Simulation summary

Within DFT (PBEsol), monoclinic LiNb3O8 (Cm, No. 8) (at 4 GPa) is found to have a minimum optical phonon frequency ω_min at the Γ point (imaginary modes negative) of 71.37 cm^-1, an average electronic part of the relative permittivity of 4.959 and a polarization-averaged long-wavelength refractive index of 2.227. Within HSE06 hybrid DFT, rhombohedral In3Al2As5 (R3m, No. 160) (at 1 GPa) is found to have a minimum optical phonon frequency ω_min at the Γ point (imaginary modes negative) of 35.86 cm^-1. Within PET-MAD-S 1.6 (machine-learned potential), orthorhombic Fr2ZnTe2 (Ibam, No. 72) is found to have a minimum optical phonon frequency ω_min at the Γ point (imaginary modes negative) of 28.07 cm^-1. Within DFT (PBEsol), MgCdZn2S4 (Cm) (+0.8% biaxial strain in the (001) plane) is found to have a minimum optical phonon frequency ω_min at the Γ point (imaginary modes negative) of 56.67 cm^-1, an average electronic part of the relative permittivity of 5.615 and a polarization-averaged long-wavelength refractive index of 2.369. Within r2SCAN meta-GGA, MgCu2SiSeTe3 (Cm) (+2.25% biaxial strain in the (001) plane, other dimensions held) is found to have a minimum optical phonon frequency ω_min at the Γ point (imaginary modes negative) of 56.12 cm^-1. cubic Ti6IrBi (Pm-3, No. 200) ((001) biaxial strain, ε = +1.5%) was studied in PET-OMat-S (machine-learned potential), where its minimum optical phonon frequency ω_min at the Γ point (imaginary modes negative) equals 90.53 cm^-1. rhombohedral Be3Cd5S8 (R3m, No. 160) was studied in PET-MAD-S 1.6 (machine-learned potential), where its minimum optical phonon frequency ω_min at the Γ point (imaginary modes negative) equals 21.31 cm^-1, its mean κ_lat (T = 300 K) equals 2.423 W/(m K), its lattice contribution to the thermal conductivity normal to the c axis at 300 K equals 2.484 W/(m K), its lattice contribution to the c-axis thermal conductivity at 300 K equals 2.300 W/(m K) and its κ_l,avg (300 K, no isotope scattering) equals 2.458 W/(m K). orthorhombic Cu2GeS3 (Imm2, No. 44) (uniaxially strained by +1.2% along [001]) was studied in r2SCAN meta-GGA, where its minimum optical phonon frequency ω_min at the Γ point (imaginary modes negative) equals 68.93 cm^-1. Within PET-MAD-S 1.6 (machine-learned potential), orthorhombic Ga5P4Sb (Imm2, No. 44) is found to have a minimum optical phonon frequency ω_min at the Γ point (imaginary modes negative) of 63.07 cm^-1. Within DFT (PBEsol), ScRhAgAu (Pmmm) is found to have a minimum optical phonon frequency ω_min at the Γ point (imaginary modes negative) of 112.2 cm^-1, an EPC constant λ of 0.076 and an electronic mean free path at T = 300 K of 46.73 nm. Within DFT-LDA, Cu2ZrCl6 (R-3) is found to have a minimum optical phonon frequency ω_min at the Γ point (imaginary modes negative) of 29.17 cm^-1. Within r2SCAN meta-GGA, LaNiO2 (P4/mmm) (-0.8% biaxial strain in the (001) plane) (remark: doubtful) is found to have a minimum optical phonon frequency ω_min at the Γ point (imaginary modes negative) of 87.53 cm^-1. monoclinic AuPbCl3 (Pm, No. 6) (in the unit cell of AgPbCl3) was studied in DFT (PBEsol), where its minimum optical phonon frequency ω_min at the Γ point (imaginary modes negative) equals 42.55 cm^-1, its average electronic part of the relative permittivity equals 3.921 and its polarization-averaged long-wavelength refractive index equals 1.980. Within MACE-MPA-0 (machine-learned potential), tetragonal Hf4GaPb (I422, No. 97) is found to have a minimum optical phonon frequency ω_min at the Γ point (imaginary modes negative) of 37.68 cm^-1. Within optPBE-vdW, rhombohedral MgBr2 (R-3m, No. 166) is found to have a minimum optical phonon frequency ω_min at the Γ point (imaginary modes negative) of 89.14 cm^-1. Within r2SCAN+D3(BJ), hexagonal HfTe2 (P63mc, No. 186) (at 6 GPa) is found to have a minimum optical phonon frequency ω_min at the Γ point (imaginary modes negative) of 29.39 cm^-1. cubic Cu3AsSe4 (P-43m, No. 215) (at 1.5 GPa) was studied in r2SCAN meta-GGA, where its minimum optical phonon frequency ω_min at the Γ point (imaginary modes negative) equals 59.97 cm^-1. hexagonal Ca3N2 (P63/mmc, No. 194) was studied in r2SCAN meta-GGA, where its minimum optical phonon frequency ω_min at the Γ point (imaginary modes negative) equals 86.95 cm^-1, its average electronic part of the relative permittivity equals 5.282 and its polarization-averaged long-wavelength refractive index equals 2.298. L12 NbRu3 (Pm-3m, No. 221) was studied in PET-OMAD-S (machine-learned potential), where its minimum optical phonon frequency ω_min at the Γ point (imaginary modes negative) equals 147.8 cm^-1. Within DFT-LDA, trigonal RbKPdC2 (P3m1, No. 156) is found to have a minimum optical phonon frequency ω_min at the Γ point (imaginary modes negative) of 44.90 cm^-1. monoclinic SnZrPb2O7 (C2, No. 5) was studied in DFT (PBEsol), where its minimum optical phonon frequency ω_min at the Γ point (imaginary modes negative) equals -77.42 cm^-1. Within r2SCAN+D3(BJ), hexagonal Ga4Se3S (P63mc, No. 186) is found to have a minimum optical phonon frequency ω_min at the Γ point (imaginary modes negative) of 12.52 cm^-1. tetragonal ZrAgIn2 (P4/mmm, No. 123) was studied in HSE06 hybrid DFT, where its minimum optical phonon frequency ω_min at the Γ point (imaginary modes negative) equals 86.84 cm^-1. Within HSE06 hybrid DFT, tetragonal K2BiOF5 (I4mm, No. 107) is found to have a minimum optical phonon frequency ω_min at the Γ point (imaginary modes negative) of -51.22 cm^-1.